First-principles data

Within HISS, Zn2Cd3PbSe6 [#8] is found to have a mean atomic volume of 27.0 Å³ per atom.

AlIn3PAs3 [#25] (P = 2 GPa) was studied in DFT-r2SCAN (remark: without LO-TO splitting), where its ω_max(Γ) equals 395 cm-1.

Within PBEsol+SOC, ordered Mo0.5W1.5Nb [#123] is found to have a mean density of states in a window of roughly ±0.2 eV centred on E_F of 0.425 states/eV per atom.

BeTlAlSe4 [I-4] was studied in BEEF-vdW, where its mean atomic volume equals 25.9 Å³ per atom.

Within TASK, WAl6O12 [#148] is found to have a theoretical minimum direct band gap of 4.100 eV.

MnFe3Ta2 [#166] was studied in DFT-PBEsol (remark: doubtful), where its E_form equals -0.26 eV/atom.

Cs2GeCl5I [#107] ((110) biaxial strain, ε = +0.75%) was studied in DFT-PBEsol (remark: doubtful), where its average high-frequency dielectric constant equals 3.394 and its static refractive index n(0) averaged over directions equals 1.842.

Within DFT-HSE06, YBaTe2F [#123] is found to have a theoretical minimum direct band gap of 1.524 eV and a directionally averaged hole effective mass (harmonic mean) of 0.394 mₑ.

In2S [Cmcm] (-4.5% biaxial strain in the (001) plane, other dimensions held) was studied in PET-OMat-S (machine-learned potential), where its minimum optical phonon frequency ω_min at the Γ point (imaginary modes negative) equals -31.05 cm-1.

AlRbSi [#187] was studied in PET-OMAD-S (machine-learned potential), where its elastic constant C44 equals 15.53 GPa, its polycrystalline Poisson's ratio ν (Hill average) equals 0.188, its aggregate compressional wave velocity V_P equals 4.896 km/s, its transverse elastic wave velocity in the polycrystal equals 3.034 km/s and its θ_D from elastic constants equals 321.7 K.

HgPbS2 [Cm] was studied in DFT-r2SCAN, where its directionally averaged hole effective mass (harmonic mean) equals 0.491 mₑ.

ordered AlP0.25As0.75 [#156] was studied in HISS, where its theoretical electronic band gap equals 2.66 eV.